Simulation summary

With r²SCAN, we obtain for LuCo2Al3 [P6/mmm] a density of 6.79 g/cm³, an energy above competing phases of 100 meV/atom, a cohesive energy of 4.52 eV/atom and a states at Fermi level of 0.52 per eV per atom.